{"formula": "NbW3S6Se2", "sg": "Imm2", "case": "neutral sulfur vacancy defect (Vac_S) (next to 1 Nb and 2 W), supercell size: 24 atoms", "xc": "v2-sregTM", "density of states N(E) averaged over approximately E_F ± 0.4 eV [states/eV per atom]": 0.273}
{"formula": "Rh4Pt5Zn(101) slab", "sg": "P4/mmm", "case": "8.1 Å thick", "xc": "BEEF-vdW", "remark": "doubtful: it includes the strain energy of another functional's geometry", "surface energy [J/m^2]": 1.93}